crystal  space group  system  method  result
HgCdTeS  #160  H in an interstitial position  the study of a defect (r2SCAN+rVV10, against HSE06's band edges)  defect formation energy E_f (EF at midgap, most favorable chemical potentials) 1.11 eV
beta-silicon nitride  -  S in an interstitial position  the study of a defect (r2SCAN, against HSE06's band edges)  defect formation energy E_f (EF at midgap, most favorable chemical potentials) 4.68 eV; interstitial E_f at EF = Eg/2 (elemental chemical potential) 4.35 eV
Sr3Ga3SbSi2O14  #150  Mg in an interstitial position  the study of a defect (r2SCAN, against HSE06's band edges, with one trapped carrier's self-interaction removed)  defect formation energy E_f (EF at midgap, most favorable chemical potentials) 1.64 eV; interstitial E_f at EF = Eg/2 (elemental chemical potential) -1.74 eV
NaNbS2  P63/mmc  interstitial H  the study of a defect (r2SCAN+rVV10, against HSE06's band edges)  defect formation energy E_f (EF at midgap, most favorable chemical potentials) 1.56 eV
n = 3 Ruddlesden–Popper Sr4Ti3O10  -  Al on the Ti site  the study of a defect (r2SCAN, against HSE06's band edges, with one trapped carrier's self-interaction removed)  defect formation energy E_f (EF at midgap, most favorable chemical potentials) -0.21 eV
X2-scandium oxyorthosilicate  #15  Mg in an interstitial position  the study of a defect (r2SCAN, against HSE06's band edges)  defect formation energy E_f (EF at midgap, most favorable chemical potentials) 0.41 eV; interstitial E_f at EF = Eg/2 (elemental chemical potential) -1.09 eV
YAg3P2S8  #15  Pd on the Ag site  the study of a defect (r2SCAN+rVV10, against HSE06's band edges)  defect formation energy E_f (EF at midgap, most favorable chemical potentials) 0.88 eV
ScSe2  #12  Mg in an interstitial position  the study of a defect (r2SCAN, against HSE06's band edges)  defect formation energy E_f (EF at midgap, most favorable chemical potentials) 1.03 eV; interstitial E_f at EF = Eg/2 (elemental chemical potential) -1.96 eV
SiSe2 (silicon diselenide)  #72  Cr on the Si site  the study of a defect (r2SCAN+rVV10, against HSE06's band edges)  defect formation energy E_f (EF at midgap, most favorable chemical potentials) 1.32 eV
Mg3HgS4  #215  Au on the Mg site  the study of a defect (r2SCAN, against HSE06's band edges)  defect formation energy E_f (EF at midgap, most favorable chemical potentials) 1.33 eV
Ruddlesden–Popper Sr3Ti2O7  #139  Y on the Ti site  the study of a defect (r2SCAN, against HSE06's band edges, with one trapped carrier's self-interaction removed)  defect formation energy E_f (EF at midgap, most favorable chemical potentials) 1.55 eV
Al4C2SeS  I-4  Mg on Al's site  the study of a defect (r2SCAN, against HSE06's band edges)  defect formation energy E_f (EF at midgap, most favorable chemical potentials) 2.61 eV
MgZnSn2As4  #82  Ga on the Sn site  the study of a defect (r2SCAN+rVV10, against HSE06's band edges)  defect formation energy E_f (EF at midgap, most favorable chemical potentials) 0.50 eV
In3AlAs4  P-43m  interstitial Li  the study of a defect (r2SCAN+rVV10, against HSE06's band edges)  defect formation energy E_f (EF at midgap, most favorable chemical potentials) -0.06 eV; interstitial E_f at EF = Eg/2 (elemental chemical potential) -0.98 eV
Al2CO (aluminum monoxycarbide)  #166  Be on the Al site  the study of a defect (r2SCAN, against HSE06's band edges)  defect formation energy E_f (EF at midgap, most favorable chemical potentials) 0.65 eV
ScGa7N8  #8  Na in an interstitial position  the study of a defect (r2SCAN, against HSE06's band edges)  defect formation energy E_f (EF at midgap, most favorable chemical potentials) 2.45 eV; interstitial E_f at EF = Eg/2 (elemental chemical potential) 2.31 eV
chalcopyrite magnesium germanium phosphide  -  Rh on the Ge site  the study of a defect (r2SCAN, against HSE06's band edges)  defect formation energy E_f (EF at midgap, most favorable chemical potentials) 3.11 eV
Ba3ScBi3  Cmce  Cu on Sc's site  the study of a defect (r2SCAN+rVV10, against HSE06's band edges, with one trapped carrier's self-interaction removed)  defect formation energy E_f (EF at midgap, most favorable chemical potentials) 1.17 eV; mid-gap defect formation energy minimised over sites and allowed chemical potentials 1.17 eV
Sb4Se3S3  Pmc21  V on Sb's site  the study of a defect (r2SCAN+rVV10, against HSE06's band edges)  defect formation energy E_f (EF at midgap, most favorable chemical potentials) 1.30 eV
Hf(CN2)2 (hafnium carbodiimide)  #60  Ga on the Hf site  the study of a defect (r2SCAN, against HSE06's band edges, with one trapped carrier's self-interaction removed)  defect formation energy E_f (EF at midgap, most favorable chemical potentials) 2.07 eV
Ag3InGa2Se6  #82  Mg in an interstitial position  the study of a defect (r2SCAN+rVV10, against HSE06's band edges)  defect formation energy E_f (EF at midgap, most favorable chemical potentials) 1.75 eV; interstitial E_f at EF = Eg/2 (elemental chemical potential) -0.66 eV
Mg2Sn2AsP3  #5  Co on the Sn site  the study of a defect (r2SCAN+rVV10, against HSE06's band edges)  defect formation energy E_f (EF at midgap, most favorable chemical potentials) 3.31 eV; mid-gap defect formation energy minimised over sites and allowed chemical potentials 3.31 eV
KGe2N3  #36  vacancy on the K sublattice  the study of a defect (r2SCAN, against HSE06's band edges, with one trapped carrier's self-interaction removed)  defect formation energy E_f (EF at midgap, most favorable chemical potentials) 1.49 eV
Ag2GeO3 (silver metagermanate)  #19  Al in an interstitial position  the study of a defect (r2SCAN, against HSE06's band edges)  defect formation energy E_f (EF at midgap, most favorable chemical potentials) 3.74 eV; interstitial E_f at EF = Eg/2 (elemental chemical potential) -4.17 eV